* SrCa2TeO6 [R-3, #148]: optPBE-vdW (remark: doubtful) directionally averaged hole effective mass (harmonic mean) 2.888 m_e